Computed values

near-interface O dangling bond bonded to three Hf for a-HfO2 on 1L-WS2, 1.5 Å into the amorphous HfO2 from interface 2 by r²SCAN+rVV10 (remark: one site in one model; one charge is only metastable; the same calculation in HSE06 missed its lab check) => thermodynamic charge transition level ε(0/-1) relative to the valence band maximum of monolayer WS2 -0.26 eV